1. AuGaS₃ (space group Pmma): r2SCAN r2SCAN high-frequency relative permittivity 10.27
2. Hg₂AsCl (space group Pmma): r2SCAN r2SCAN high-frequency relative permittivity 8.11